We ran r2SCAN on LaNb2O6 (space group P-1, triclinic) and found that its atomic volume is 14 Å³ per atom. We ran r2SCAN on Cu2Al2Te3Se (space group C2, monoclinic) and found that its atomic volume is 26 Å³ per atom. We ran r2SCAN+rVV10 on Bi3AsSe3 (space group P2_1/m, monoclinic) and found that its atomic volume is 30 Å³ per atom. When LaPdSi3 (space group I4mm, tetragonal) is calculated with r2SCAN, the atomic volume is 18 Å³ per atom.